r2SCAN on HSE06 geometries gives a substitutional Sb impurity next to a substitutional Pt impurity in c-silicon (charge 0, spin 1/2, about Cs symmetry, nucleus: Si with 1 Pt at 2.30 Å and 3 Si at 2.32 to 2.41 Å, 2.3 Å from the atom with the most spin, mean of 2 alike) (remark: rough, as it's sensitive to the k-mesh; the isotropic part lacks core polarization) a ²⁹Si isotropic hyperfine coupling constant of -12.0 MHz and a silicon-29 dipolar hyperfine coupling constant (A∥ − A$_{iso}$)/2 of -4.51 MHz. RPBE//rev-vdW-DF2 predicts that the reaction Ir(cyclo[CCHCHCHCH])(C2H4)2* → Ir(C2H4)2* + cyclo[CCHCHCHCH]* on Ir(100) (remark: an adsorbate's ring lies on the surface, and has nearly left its metal) has an activation barrier relative to the adsorbed reactant of 0.47 eV. DD-r2SCAN + one-dimensional multiphonon theory with HSE06 coupling gives a vacancy on the Ga sublattice next to substitutional Al on the Ga site in wurtzite gallium(III) nitride (space group P6$_3$mc, hexagonal) (net spin 1 μB at charge -2 and 0 μB at charge -3) (remark: such values missed their lab check badly, and real capture can be far faster) an electron capture cross section by direct multiphonon emission at room temperature for the defect in charge state -2 of 6.9e-21 cm². DFT (PBEsol) predicts that Ruddlesden-Popper Ba4Ti3O10 ((001) film at +2% biaxial strain, space group Fmm2) (remark: not checked against measurements) has a wavenumber of the lowest-lying optic mode at the Brillouin-zone centre (34-atom cell, no LO–TO splitting) of 63 cm-1 and a max. optical phonon freq. at Γ (34-atom cell, no NAC) of 753 cm-1. transition-state theory on RPBE//r2SCAN+rVV10 gives the reaction N-H* + Si2Cl6 → N-Si(SiCl3)Cl2* + HCl (first ligand exchange; SiCl3 = trichlorosilyl) on TiN(111), with a full layer of NH in the places of the next N (0.93 nm² cell) (remark: r2SCAN+rVV10 missed its lab check on barriers; a lower path may exist) a log₁₀ of the rate of crossing the barrier from the gas, per free site, in s⁻¹, at p = 1 Torr and T = 100 °C of -32.2, a log₁₀ of the rate of crossing the barrier from the gas, per free site, in s⁻¹, at p = 1 Torr and T = 200 °C of -25.5, a log₁₀ of the rate of crossing the barrier from the gas, per free site, in s⁻¹, at p = 1 Torr and T = 300 °C of -21.1 and a log₁₀ of the rate of crossing the barrier from the gas, per free site, in s⁻¹, at p = 1 Torr and T = 400 °C of -18.0. harmonic transition-state theory on RPBE//rev-vdW-DF2 gives the reaction Ni(PF3)4* → Ni(PF3)3* + PF3* on Ni/Si-terminated NiSi(111) precovered with 2.6 Si per nm² (1.54 nm² cell) (remark: may be too fast, as any rise to the separated fragments isn't counted; the reactant is unbound in this method, so this means little) a 200 °C forward rate constant, log10(k/s⁻¹) of -1.0, a 300 °C forward rate constant, log10(k/s⁻¹) of 1.4 and a 400 °C forward rate constant, log10(k/s⁻¹) of 3.2. LAK with a full core hole on r2SCAN geometries predicts that an O atom (neighbours Ga at 1.87 Å (which has 4 O), Zn at 1.89 Å (3 O), Zn at 2.06 Å (4 O), Zn at 2.12 Å (4 O); 3.26 Å from the defect) at an O vacancy (charge +2; the missing O was bonded to 2 Ga and 2 Zn; nearest metals Zn at 1.8 Å, Zn at 2.5 Å, Ga at 2.5 Å, Ga at 2.6 Å and Zn at 3.5 Å) in InGaZnO$_4$ in a low-density amorphous state at 5.24 g/cm³ (1 eV broadening, energy scale calibrated to ZnO's measured peak) (remark: such values missed their lab check; a learned potential made the glass; includes a lasting rearrangement of the glass) has a rising-edge energy at 0.25 Mb in the O K-edge absorption spectrum of 531.94 eV, a center of gravity of the O K-edge absorption from 528 to 548 eV of 538.87 eV, an O K-edge XANES peak energy (peak 1 of 5) of 534.5 eV, an absorption peak position E$_{peak}$ at the O K edge (peak 2 of 5) of 537.5 eV, an O K-edge photoabsorption peak location (no. 3 of 5) of 539.8 eV and a 4th peak energy in O K-XANES (of 5 peaks) of 541.9 eV. HSE06+D3(BJ) predicts that near-interface V_O, amorphous HfO$_2$ on 1L WSe$_2$ (4.6 Å into the amorphous HfO2 from interface 1, at a site bonded to 4 Hf) (remark: one site in one model) has a total spin moment in charge state 0 of 0.00 μ_B and a smallest Hf-Hf interatomic distance across the vacant site (charge state 0) of 3.15 Å. r2SCAN on an unrelaxed geometry taken from a crystal gives gaseous V(C5H5)2F (from the crystal with space group P2/c, 4 formula units per primitive cell) a relative energy of S = 0, referenced to S = 1 of 70 kJ/mol. DFT (r2SCAN) gives Ge on C's site in Ti2AlC (space group P63/mmc) (remark: not checked against measurements) a defect formation energy of dissolved Ge, carbon chemical potential from diamond, Ge from its bulk of 4.16 eV. r2SCAN on HSE06 geometries predicts that Pd on Zn's site in wurtzite ZnO (space group P63mc) (charge 0, spin 1, about Cs symmetry, nucleus: O with 3 Zn at 1.93 to 1.97 Å and 1 Pd at 2.13 Å, 2.13 Å from the atom with the most spin, mean of 2 alike) (remark: in a test radical the isotropic part was over 25% off the all-electron value) has an a$_{iso}$(¹⁷O) of -14.7 MHz and an anisotropic part b of the ¹⁷O hyperfine interaction (A∥ = a$_{iso}$ + 2b) of -6.93 MHz. hybrid DFT (HSE06) predicts that the in-layer Re interstitial defect in free-standing ML 2H-WSe$_2$ (remark: the same atoms are lower as another defect; its charges may be different centres; such values missed their lab check) has a (2+/1+) level relative to the valence band maximum of -0.27 eV, a (2+/1+) level's depth below the conduction band minimum of 2.34 eV, a vacuum-referenced (+2/+1) charge transition level of -5.74 eV, a (1+/0) level relative to the valence band maximum of 0.78 eV, a (1+/0) level's depth below the conduction band minimum of 1.30 eV and a vacuum-referenced (+1/0) charge transition level of -4.70 eV. HSE06-D3(BJ)//r2SCAN+rVV10 predicts that the reaction O-Hf(OiPr)3* → O-Hf(OH)(OiPr)2* + MeCH=CH2 (alkene elimination; following O-H* + Hf(OiPr)4 → O-Hf(OiPr)3* + iPrOH; the grafted Hf is bonded to one O and one OH of the surface) on α-cristobalite SiO$_2$(101) with a single-silanol density of 4.9 nm⁻² (1.63 nm² cell) (remark: not checked against measurements) has a reaction barrier of 1.80 eV and an E(TS) − E(adsorbed products) of 1.28 eV. DFT (r2SCAN) gives Ba on Al's site in YAl3N4 (space group Cm) (an ordered alloy, on the 2a site with 4 N neighbours at a mean 1.96 Å) a QTAIM charge of the Ba atom with the defect in the -1 charge state of 1.30 e. r2SCAN ΔSCF on r2SCAN+rVV10 geometries gives a surface Hf atom (bonded to 5 O and N, and to O of the adsorbate; 1.2 Å below the adsorbate-free surface's top heavy atom) beside intact adsorbed acetylacetone (enol) on amino-functionalized (001) facet of monoclinic-phase HfO$_2$, carrying 3.8 NH$_2$ bridges and 3.8 OH bridges per nm² (coverage 0.95 per nm²) (remark: its lab check passed, but had no case like this; the surface is metastable, as it has a lower form; its calibration, in a metal, may not carry over; at best metastable, as a reacted form is lower; less sure for a transition metal in a compound) a BE(Hf 4f7/2) relative to E$_{vac}$ of the surface prior to adsorption (single-line experimental calibration) of 20.76 eV. transition-state theory with Eckart tunneling on PBE0-D3(BJ)//ωB97X-D3(BJ) gives the gas-phase addition W((CH3)3CN)2(N(CH3)2)2 + H2O → W((CH3)3CNH)((CH3)3CN)(N(CH3)2)2(OH) (remark: not checked against measurements; may be far slower at low pressure) a log10 of the high-pressure-limit rate constant (cm³ molecule⁻¹ s⁻¹) at 100 °C of -19.3, a log10 of the high-pressure-limit rate constant (cm³ molecule⁻¹ s⁻¹) at 200 °C of -18.3, a log10 of the high-pressure-limit rate constant (cm³ molecule⁻¹ s⁻¹) at 300 °C of -17.7 and a log10 of the high-pressure-limit rate constant (cm³ molecule⁻¹ s⁻¹) at 400 °C of -17.1.